Simulation summary

orthorhombic TiPSe (space group Immm) was studied in WC (remark: doubtful: it includes the strain energy of another functional's geometry), where its ΔHf equals -1.0 eV/atom.
Within BLYP, SrMgTiPt2 (space group I-4m2) is found to have a ΔHf of -1.0 eV/atom.
cubic MgHfAuZn (space group F-43m) was studied in DFT (PBEsol), where its ΔHf equals -0.4 eV/atom.
hexagonal YAlCO (space group P6_3mc) was studied in r2SCAN meta-GGA, where its ΔHf equals -1.9 eV/atom.
orthorhombic PtSn4 (space group Ccce) was studied in PET-MAD-S 1.6 (machine-learned potential), where its ΔHf equals -0.2 eV/atom.
Within r2SCAN meta-GGA, BaAgPSe3 (space group P21/m) is found to have a ΔHf of -0.7 eV/atom.
Within DFT (PBEsol), tetragonal In2Au4PBi (space group I4/mmm) is found to have a ΔHf of 0.0 eV/atom.
TiTaMoRh (space group F-43m) was studied in DFT-LDA, where its ΔHf equals -0.5 eV/atom.